DFT results

Compound & System & Method & Remark & Result \\
\hline
a-InGaZnO$_4$ obtained at a quenching rate of 3 K ps⁻¹ & O atom (neighbours Ga at 1.88 Å (which has 4 O), Ga at 1.89 Å (4 O), In at 2.17 Å (5 O); H at 2.22 Å; 2.22 Å from the defect) at interstitial H (charge 0; as H on metal; nearest metals Zn at 1.8 Å, Ga at 2.1 Å, Ga at 2.4 Å, Ga at 2.6 Å and Ga at 3.3 Å) & LAK on r²SCAN geometries & a learned potential made the glass; the structure isn't a minimum in HSE06; this form is never the stable one in HSE06 & ¹⁷O isotropic hyperfine coupling constant -40.5 MHz; principal ¹⁷O hyperfine coupling constant of smallest magnitude -27.1 MHz; intermediate-magnitude ¹⁷O A-tensor principal component -27.3 MHz; oxygen-17 principal hyperfine parameter A of largest magnitude -67.1 MHz \\
gaseous ClCN & name: cyanogen chloride & B2GP-PLYP-D3(BJ)//ωB97X-D3(BJ) & - & ionisation energy (vertical) 12.50 eV; adiabatic ionisation energy 12.26 eV; adiabatic electron affinity 0.92 eV \\
amorphous multicomponent oxide with In, Ga and Zn cations in a mole ratio of 4:1:1 & O atom (bonded to 3 In at 2.11 to 2.21 Å), non-defective cell, melt-quench realization 1 & HSE06 on r²SCAN geometries & such values missed their lab check; a learned potential made the glass & C_Q(¹⁷O) 4.64 MHz \\
benzotriazole adsorbed on Si(100)-(2×1), with one OH and one H on each dimer, and every OH on the same side of the row & coverage 0.85 per nm², intact & HSE06-D3//r²SCAN+rVV10 & not checked against measurements & adsorption energy, negative when adsorption is favourable -0.95 eV \\
interstitial O$_2$ molecule in amorphous In-Ga-Zn oxide (In:Ga:Zn = 5:1:3) & void-adjacent site where it sits as triplet O$_2$ in charge state 0, one O not bonded to any metal, the other bonded to In at 2.59 Å & r²SCAN & a learned potential made the glass; not checked against measurements, and a related check on crystals missed; one site in one model; in a larger cell the conduction band may take its electrons & transition level ε(0/2-) measured down from the CBM -0.07 eV; transition level ε(-/2-) measured down from the CBM -0.37 eV \\
adlayer of atomic Si on Si-terminated tetragonal WSi2(112) & lateral cell area: 1.24 nm² & optB88-vdW//rev-vdW-DF2 & not checked against measurements; the surface itself rearranges; lies above a mixture of thinner and denser layers in rev-vdW-DF2 & average formation energy per adsorbate at a coverage of 9.6 nm⁻², relative to gas-phase SiH$_4$ and H$_2$ 0.11 eV \\
suspended 6-cation-layer-thick membrane cut parallel to the (101) plane of polar orthorhombic HfO$_2$ (Pmn2_1) & indexed with a = 3.4 Å, b = 5.1 Å, c = 3.8 Å, 1 × (adsorbed F⁻ on the P+ face, F_O on the P− face) per 26 Å² cell & HSE06 on r²SCAN+rVV10 geometries & not checked against measurements; includes the effect of the field from its faces' net charge; it may have no barrier to the lower form; rough, as the bare film leaves this phase; only metastable & energy change relative to the clean slab per surface charge pair added, with HF uptake and H$_2$O release (negative if favourable) 0.136 eV \\
the gas-phase dissociation SnF2(NH2)⁺ → SnF(NH2)⁺ + F & - & ωB97M-V//ωB97X-D3(BJ) & not checked against measurements; a structure keeps a stray imaginary mode & reaction energy for dissociation at 0 K 3.19 eV \\